With r²SCAN with half a core hole, we obtain for an O atom (neighbours Ga at 1.87 Å (which has 4 O), Ga at 1.89 Å (4 O), In at 2.13 Å (5 O)) in a-InGaZnO4 (low density, 4.75 g/cc) (quenched sample #6, defects: none, rearranged to lower energy, broadening: 1 eV, energy calibration: measured ZnO peak) (remark: such values missed their lab check; a learned potential made the glass) an onset of the O K-edge absorption (where the cross-section reaches 0.25 Mb) of 532.34 eV, a centroid of the O K-edge absorption (over 528 to 548 eV) of 538.94 eV, a peak energy of the O K-edge absorption (1st of 2 peaks) of 535.6 eV and a peak energy of the O K-edge absorption (2nd of 2 peaks) of 538.8 eV.
With HSE06, we obtain for an N atom (bonded to 3 Si at 1.70 to 1.77 Å; 2.5 Å from the defect's centre; 0.4 Å into the amorphous Si4O5N2 from the interface) at an O vacancy with added NH (charge 0; 0.2 Å into the amorphous Si4O5N2 from the interface) in a stack of Si4O5N2 on Si(001) (remark: one small model of the interface) an intrinsic-atomic-orbital (IAO) charge of N (ground state) of -1.14 e.
With optB88-vdW//rev-vdW-DF2, we obtain for the Hf(NH2)I3 + H → Hf(NH2)I2 + HI reaction with all species adsorbed on Hf/N-terminated HfN(100) (remark: the same calculation in rev-vdW-DF2 missed its lab check; freeing the products takes more than this barrier; a reactant or product has no intact minimum) an activation barrier from the separately adsorbed reactants of 2.79 eV.
With r2SCAN, we obtain for an O atom (bonded to 1 In and 3 Zn; 3.92 Å from the defect) at interstitial H (charge -1; as a hydroxyl; nearest metals Zn at 2.5 Å, Zn at 2.5 Å, In at 2.7 Å, In at 2.9 Å and Zn at 3.0 Å) in amorphous indium zinc oxide with an atomic In:Zn ratio of 1:2 (remark: not checked against measurements; a learned potential made the glass; it may ionize in a larger cell; metals trap two of the electrons, and in HSE06 such forms are almost never as stable as charge +1; includes a lasting rearrangement of the glass; without the cell's charged background, about 0.2 eV higher per unit of positive charge; with the core hole its sign may differ) an initial-state O 1s binding-energy shift (relative to its element's mean in the defect-free film) of 0.09 eV and an initial-state O 1s binding-energy shift (relative to the same atom without the defect) of 0.14 eV.
Calculations on the aqueous cleavage of the Ge-Ge bond of GeH-Ge at a corner of a ten-atom cage cut from germanium and capped with H, as on a (111) face (a cluster model of germanium) by F⁻ (explicit solvation by 3 extra waters, 1 molar etchant, direct channel, not via an adduct) with LC-ωPBE-D3(BJ)/SMD//B3LYP-D4 (remark: this method missed its lab check; the change with temperature is unreliable; ωB97M-V's barriers for Ge and SiGe are far above those from measured etch rates) yield a log10 of the Eyring rate per bond in s⁻¹ (80 °C, 1 mol/L of etchant) of -15.0.
Calculations on Bi on Zn's site in ZnTe (space group F-43m) (in its lowest form at each charge) with HSE06 (remark: not checked against measurements) yield a lowest principal value of the elastic dipole (positive if it expands the crystal) (charge -1, Fermi level at the valence band top) of 8.1 eV, a middle principal value of the elastic dipole (positive if it expands the crystal) (charge -1, Fermi level at the valence band top) of 8.4 eV and a highest principal value of the elastic dipole (positive if it expands the crystal) (charge -1, Fermi level at the valence band top) of 10.0 eV.
Calculations on the Be_{C}–V_{C} center in C (space group Fd-3m) (charge -3, spin 1/2, about Cs symmetry, nucleus: Be with 3 C at 1.78 to 1.82 Å, part of the defect, 2.2 Å from the atom with the most spin) with PBEsol on HSE06 geometries (remark: not a gapped ground state in this method) yield an isotropic ⁹Be hyperfine coupling a of 3.80 MHz, an axial ⁹Be hyperfine coupling b (A∥ = a + 2b) of 0.48 MHz, a quadrupole coupling eQVzz/h of ⁹Be of 0.39 MHz and a net spin on the atom (in its Voronoi cell) of 0.011 electrons.
With PBEsol ΔSCF on r²SCAN+rVV10 geometries, we obtain for an N atom (bonded to 2 C and Al, and to Ru of the surface; one of 2 alike) of intact adsorbed Al(NMe2)3 on H/Ru(0001) (1 ML, fcc hollow) (adsorption density 0.99 nm⁻²) (remark: its lab check passed, but had no case like this; a bond of the surface opens) a core-level N 1s binding energy (from the Fermi level, calibrated to one measured line) of 397.97 eV.
With r2SCAN, we obtain for an excess argon atom in a-TaN (in one cell, at the most stable site, with nearby atoms N 2.69, N 2.74, N 2.74, N 2.75, N 2.78, N 2.80, Ta 2.93, Ta 2.94, Ta 2.98, N 3.09, Ta 3.09, Ta 3.10, Ta 3.13, Ta 3.35, Ta 3.36, Ta 3.42 Å away) (remark: a most stable site has a host atom moved to another place, and a lower one may have been missed; a learned potential made the glass) a vibrational frequency of Ar in the fixed host (lowest of three modes) of 194 cm⁻¹, a vibrational frequency of Ar in the fixed host (middle of three modes) of 201 cm⁻¹ and a vibrational frequency of Ar in the fixed host (highest of three modes) of 265 cm⁻¹.
Calculations on the reactant complex of the gas-phase protolysis Sc(Me-amd)3 + CH3OH → Sc(Me-amd)2(CH3O) + HMe-amd (singlet; HMe-amd: N,N'-dimethylacetamidine, Me-amd: N,N'-dimethylacetamidinate) with ωB97X-D3(BJ) yield a H-N distance (bond that the reaction forms) of 1.76 Å and a H-N Mayer bond order (bond that the reaction forms) of 0.04.
With r²SCAN + T-matrix and Boltzmann transport, we obtain for Re_{C} in 4H-SiC (4H, C k site, charge state +1, 2 unpaired electrons, off-site Re, free-carrier scattering neglected, defect concentration 1×10²⁰ cm⁻³, directionally averaged) (remark: this method missed its lab check on dopants that give free carriers; the defect's scattering is probably a little low; leaves out scattering by the defect's spin or reorientation) a lattice thermal conductivity at 300 K (free paths limited by boundaries to 20 nm) of 21.8 W/(m K), a lattice thermal conductivity at 300 K (free paths limited by boundaries to 100 nm) of 40.9 W/(m K) and a lattice thermal conductivity at 300 K (free paths limited by boundaries to 1000 nm) of 59.3 W/(m K).
Calculations on gaseous Se(NEt2)(OH) (name: (diethylamido)(hydroxo)selenium) with G0W0@ωB97X-D3(BJ)//ωB97X-D3(BJ) (remark: not checked against measurements) yield a binding energy of occupied level 15 (counted from the highest, with levels of like energy grouped) of 20.8 eV, a binding energy of occupied level 16 (counted from the highest, with levels of like energy grouped) of 21.8 eV, a binding energy of occupied level 17 (counted from the highest, with levels of like energy grouped) of 23.6 eV, a binding energy of occupied level 18 (counted from the highest, with levels of like energy grouped) of 24.6 eV, a binding energy of occupied level 19 (counted from the highest, with levels of like energy grouped) of 28.3 eV and a binding energy of occupied level 20 (counted from the highest, with levels of like energy grouped) of 30.9 eV.
Calculations on an In atom (bonded to 5 O; 3.56 Å from the defect) at an O vacancy holding one H (charge -1; as H on metal; the missing O was bonded to 1 In and 3 Zn; nearest metals Zn at 1.3 Å, In at 2.0 Å, Zn at 2.1 Å, Zn at 2.3 Å and Zn at 3.1 Å) in amorphous indium zinc oxide with an atomic In:Zn ratio of 1:3 with HSE06 on r²SCAN geometries (remark: such values missed their lab check, which had only other elements; a learned potential made the glass; it may ionize in a larger cell; metals trap two of the electrons, and in HSE06 such forms are almost never as stable as charge +1) yield a quadrupole coupling C_Q of ¹¹⁵In of 131 MHz.
With HSE06, we obtain for the Y_{Al}–Y_{Al} center in α-Al2O3 (charge +2, spin 1, about C1 symmetry, nucleus: Y with 8 O at 2.07 to 2.99 Å, part of the defect, 4.27 Å from the atom with the most spin) a net spin on the atom (in its Voronoi cell) of 0.015 electrons, a net s spin on the atom (in its PAW sphere) of 0.003 electrons, a net p spin on the atom (in its PAW sphere) of 0.026 electrons, a net d spin on the atom (in its PAW sphere) of 0.016 electrons and a net f spin on the atom (in its PAW sphere) of 0.006 electrons.
With r²SCAN+rVV10 on rescaled r²SCAN geometries, we obtain for P_{i} in TaN (space group P-62m) (P on the N site with the host atom pushed off it, p(P2) = 1 bar, assuming no compound formation) (remark: not checked against measurements; the small cell strains the interstitial, raising its energy) a log10 of the solubility in P atoms per host atom (100 °C) of -55.6, a log10 of the solubility in P atoms per host atom (400 °C) of -33.0 and a log10 of the solubility in P atoms per host atom (800 °C) of -22.4.
With G0W0@ωB97X-D3(BJ)//ωB97X-D3(BJ), we obtain for gaseous Ti(NEtMe) (name: (ethylmethylamido)titanium) (remark: not checked against measurements; a ground state's spin is unsure) a binding energy of occupied level 13 (counted from the highest, with levels of like energy grouped) of 19.0 eV, a binding energy of occupied level 14 (counted from the highest, with levels of like energy grouped) of 21.1 eV, a binding energy of occupied level 15 (counted from the highest, with levels of like energy grouped) of 23.8 eV and a binding energy of occupied level 16 (counted from the highest, with levels of like energy grouped) of 26.8 eV.
Calculations on the ligand transfer F* + GeCl4 → Cl* + GeFCl3, which hands Cl to a top Ga atom (originally bonded to 5 F) on GaF3(01-12) at its fivefold site (2.01 nm² cell) with transition-state theory on rev-vdW-DF2//r²SCAN+rVV10 (remark: r2SCAN+rVV10 missed its lab check on barriers; the products lie above the transition state; this method's largest rise lies between other states) yield a log10 of the rate of crossing the barrier in s⁻¹ (from the gas at 1 Torr, per free site, 150 °C) of 3.6, a log10 of the rate of crossing the barrier in s⁻¹ (from the gas at 1 Torr, per free site, 250 °C) of 2.9, a log10 of the rate of crossing the barrier in s⁻¹ (from the gas at 1 Torr, per free site, 350 °C) of 2.5, a log10 of the rate constant of crossing the barrier in s⁻¹ (from the adsorbed state, 150 °C) of 9.1, a log10 of the rate constant of crossing the barrier in s⁻¹ (from the adsorbed state, 250 °C) of 9.6 and a log10 of the rate constant of crossing the barrier in s⁻¹ (from the adsorbed state, 350 °C) of 10.0.
With r2SCAN, we obtain for Li on Mo's site in Mo2N (space group I41/amd) a Bader charge of Li of 0.87 e, a magnetic moment of Li of 0 μB, a relaxation volume of -0.1 Å³ and a shortest Li-N distance of 2.01 Å.
Calculations on Ge on Al's site next to a vacancy of Al in wurtzite AlN (space group P63mc) (charge +1, spin 3/2, about Cs symmetry, nucleus: Al with 4 N at 1.87 to 1.89 Å, 1.88 Å from the atom with the most spin, mean of 2 alike) with r²SCAN on HSE06 geometries (remark: the isotropic part lacks core polarization) yield an isotropic ²⁷Al hyperfine coupling a of -9.60 MHz and an axial ²⁷Al hyperfine coupling b (A∥ = a + 2b) of 0.30 MHz.
With r2SCAN, we obtain for an O atom (bonded to 2 In and 2 Zn; 3.28 Å from the defect) at an O vacancy (charge 0; the missing O was bonded to 2 In and 2 Zn; nearest metals In at 1.5 Å, Zn at 1.8 Å, Zn at 2.2 Å, Ga at 3.0 Å and In at 3.1 Å) in amorphous In-Ga-Zn oxide (In:Ga:Zn = 1:1:4) (remark: not checked against measurements; a learned potential made the glass; with the core hole its sign may differ) an initial-state O 1s binding-energy shift (relative to its element's mean in the defect-free film) of -0.31 eV and an initial-state O 1s binding-energy shift (relative to the same atom without the defect) of -0.13 eV.
Calculations on an O atom (bonded to 1 In and 2 Ga; 3.81 Å from the defect) at an O vacancy with one H 2.3 Å away (charge -1; as H on metal; the missing O was bonded to 3 In; the metals nearest to the vacant site are In at 1.5 Å, In at 1.9 Å, In at 2.3 Å, In at 3.1 Å and In at 3.5 Å) in amorphous InGaZnO_x (In/Ga/Zn molar ratio 10/1/1) with HSE06 on r²SCAN geometries (remark: such values missed their lab check; a learned potential made the glass; it may ionize in a larger cell; metals trap two of the electrons, and in HSE06 such forms are almost never as stable as charge +1) yield a quadrupole coupling C_Q of ¹⁷O of 5.54 MHz.
With B2GP-PLYP-D3(BJ)//ωB97X-D3(BJ), we obtain for the gas-phase DEA pathway from SbH2(NiPr2) to the fragment anion NiPr2⁻ and its neutral counterpart SbH2 (remark: not checked against measurements) a thermochemical threshold energy at 0 K of 1.27 eV.
Calculations on an MFM capacitor at 0 V (ferroelectric: tetragonal P4mm PbTiO3 (001), both electrodes: Rh (001)) (16 cation planes thick, ending in TiO2 below and PbO above, fcc Rh strained to fit the film, abrupt single-domain model, polarized away from the top interface, at the interface that the polarization points away from) with r²SCAN+rVV10 (remark: not checked against measurements) yield a distance from the film's outermost cations to the electrode's first plane of 2.52 Å, a buckling of the electrode's first plane of 0.27 Å, a Bader charge of the nearer half of the electrode of 1.08 e/nm², a mean Bader charge of the film's outermost O of -1.14 e and a greatest height of the film's O beyond its outermost cations of 0.38 Å.
With r²SCAN+rVV10, we obtain for the reaction Si-CH3 + HBr → Si-Br + CH4 of one molecule with one Si-CH3 bond in Si30C10O55H30 supercell representing OSG (SiCOH) with 1 terminal methyl per 3 Si (one bond selected for low ETS, r = 1.84 Å, θ(Si–C–X) = 111°/111°/111°, nearest neighbors of attacked Si: 3 O and 1 C, of leaving C: 3 H and 1 Si) (remark: not checked against measurements; the glass is a bond-switching model) an energy of the molecule beside the bond before it reacts (relative to the free gas and the empty glass) of -0.40 eV.